Computed values

1. Gd2MoO2 (I4/mmm): PBEsol density of states within about 0.4 eV of the Fermi energy 0.720 states/eV per atom, spin polarization near the Fermi level -77.07 %, largest on-site spin moment 6.804 μ_B
2. tetragonal intermetallic HfZrAg₂Sn₄ (P4mm): r2SCAN density of states within about 0.4 eV of the Fermi energy 0.406 states/eV per atom
3. trigonal intermetallic PdNiIn₂Bi (P3m1): PBEsol density of states within about 0.4 eV of the Fermi energy 0.488 states/eV per atom
4. tetragonal intermetallic V₄MnCrAl₂ (P-4m2), 1/1 superlattice: LDA density of states within about 0.4 eV of the Fermi energy 1.168 states/eV per atom
5. orthorhombic Ti₃Te (titanium telluride) (Cmcm): LDA density of states within about 0.4 eV of the Fermi energy 1.063 states/eV per atom
6. hexagonal YSiGe (P6/mmm), 3/3 superlattice: r2SCAN (remark: doubtful) density of states within about 0.4 eV of the Fermi energy 0.503 states/eV per atom
7. monoclinic SnZrS₂TeSe (Pm), 1/1 superlattice: rVV10 density of states within about 0.4 eV of the Fermi energy 0.273 states/eV per atom
8. In8BiSb (P-3m1), 1 + 1 superlattice: vdW-DF3-opt2 (remark: doubtful: differences from other cells or methods may come from unequal k-meshes, smearings or other settings) density of states within about 0.4 eV of the Fermi energy 0.482 states/eV per atom